Computed values

| formula | symmetry | theory | remark | E_form [eV/atom] |
|---|---|---|---|---|
| Al₅Cu₂Ag₂Ni | No. 8 | PET-OMat-S (machine-learned potential) | - | -0.2 |
| SnPb₄SeTe₄ | No. 166 | r²SCAN | - | -0.5 |
| ZnRh₉Nb₂ | No. 123 | r²SCAN | - | -0.4 |
| NiRu₃Zr₂Si₃ | No. 38 | PBEsol | - | -0.7 |
| Ni₂Pt₄CoFe | No. 139 | r²SCAN | doubtful: it includes the strain energy of another functional's geometry | -0.2 |
| Co₄MgGe₆ | No. 121 | SevenNet-l3i5 (machine-learned potential) | - | -0.3 |
| La2Al2Se | R-3m | r²SCAN | - | -1.2 |
| Al₂SiSe | No. 122 | WC | - | -0.3 |